Computed values

We ran r²SCAN on the Mössbauer signal from 193Ir nuclei in InTiIrO₆ [P4₂nm, No. 102] and found that its Ir quadrupole splitting is 3.45 mm/s and its principal EFG component Vzz at the Ir site is 22.4 ×10²¹ V/m².

When the Mössbauer signal from 193Ir nuclei in Zr₂TiIr₂In₃ [Amm2, No. 38] is calculated with r²SCAN, the Ir quadrupole splitting is 3.39 mm/s, the principal EFG component Vzz at the Ir site is 21.8 ×10²¹ V/m² and the (Vxx − Vyy)/Vzz at the Ir site is 0.23.

When the 197Au Mössbauer spectrum of AgAuCr2Se4 [P-6m2] is calculated with r²SCAN, the Au quadrupole splitting is -4.41 mm/s, the principal EFG component Vzz at the Au site is -41.6 ×10²¹ V/m² and the (Vxx − Vyy)/Vzz at the Au site is 0.00.

When the Mössbauer signal from 197Au nuclei in Sr₂AgAuP₂ [P6̄m2, No. 187] is calculated with r²SCAN, the Au quadrupole splitting is 5.60 mm/s, the principal EFG component Vzz at the Au site is 52.8 ×10²¹ V/m² and the (Vxx − Vyy)/Vzz at the Au site is 0.00.

When the 197Au Mössbauer spectrum of Sc4AuZn3 [P4/mmm] is calculated with r²SCAN, the Au quadrupole splitting is -1.09 mm/s, the principal EFG component Vzz at the Au site is -10.3 ×10²¹ V/m² and the (Vxx − Vyy)/Vzz at the Au site is 0.00.

We ran r²SCAN on the 193Ir Mössbauer spectrum of IrCuGa2 [Cmme] and found that its Ir quadrupole splitting is -1.19 mm/s, its principal EFG component Vzz at the Ir site is -7.69 ×10²¹ V/m² and its (Vxx − Vyy)/Vzz at the Ir site is 0.06.

We ran r²SCAN on the Mössbauer signal from 193Ir nuclei in SrMg₅Ir₂ [Immm, No. 71] and found that its Ir quadrupole splitting is -0.65 mm/s, its principal EFG component Vzz at the Ir site is -3.77 ×10²¹ V/m² and its (Vxx − Vyy)/Vzz at the Ir site is 0.90.

We ran r²SCAN on the Mössbauer signal from 193Ir nuclei in RhIrB [Fdd2, No. 43] and found that its Ir quadrupole splitting is 1.88 mm/s, its principal EFG component Vzz at the Ir site is 11.5 ×10²¹ V/m² and its (Vxx − Vyy)/Vzz at the Ir site is 0.62.

When the Mössbauer signal from 193Ir nuclei in Ca₂SnIrO₆ [P2₁/c, No. 14] is calculated with r²SCAN, the Ir quadrupole splitting is -4.73 mm/s, the principal EFG component Vzz at the Ir site is -28.9 ×10²¹ V/m² and the (Vxx − Vyy)/Vzz at the Ir site is 0.61.

When the Mössbauer signal from 197Au nuclei in LaGd₂Mg₃Pd₂Au [Amm2, No. 38] is calculated with r²SCAN, the Au quadrupole splitting is 0.77 mm/s, the principal EFG component Vzz at the Au site is 7.17 ×10²¹ V/m² and the (Vxx − Vyy)/Vzz at the Au site is 0.19.

We ran r²SCAN on the 193Ir Mössbauer spectrum of LaIr2In5 [Immm] and found that its Ir quadrupole splitting is 1.18 mm/s, its principal EFG component Vzz at the Ir site is 7.66 ×10²¹ V/m² and its (Vxx − Vyy)/Vzz at the Ir site is 0.01.

When the Mössbauer signal from 197Au nuclei in Y₂RhAu [Amm2, No. 38] is calculated with r²SCAN, the Au quadrupole splitting is -2.07 mm/s, the principal EFG component Vzz at the Au site is -18.3 ×10²¹ V/m² and the (Vxx − Vyy)/Vzz at the Au site is 0.65.

We ran r²SCAN on the 193Ir Mössbauer spectrum of Rh2IrSe6 [C2/m] and found that its Ir quadrupole splitting is 1.59 mm/s, its principal EFG component Vzz at the Ir site is 9.91 ×10²¹ V/m² and its (Vxx − Vyy)/Vzz at the Ir site is 0.50.

When the Mössbauer signal from 193Ir nuclei in MgIrSn [Pnma, No. 62] is calculated with r²SCAN, the Ir quadrupole splitting is 1.38 mm/s, the principal EFG component Vzz at the Ir site is 8.59 ×10²¹ V/m² and the (Vxx − Vyy)/Vzz at the Ir site is 0.53.

When the Mössbauer signal from 197Au nuclei in BaAuAl₂ [R3̄m, No. 166] is calculated with r²SCAN, the Au quadrupole splitting is 2.09 mm/s, the principal EFG component Vzz at the Au site is 19.7 ×10²¹ V/m² and the (Vxx − Vyy)/Vzz at the Au site is 0.00.

We ran r²SCAN on the Mössbauer signal from 197Au nuclei in Y₂AuGe₂ [C2/m, No. 12] and found that its Au quadrupole splitting is 1.30 mm/s, its principal EFG component Vzz at the Au site is 12.2 ×10²¹ V/m² and its (Vxx − Vyy)/Vzz at the Au site is 0.20.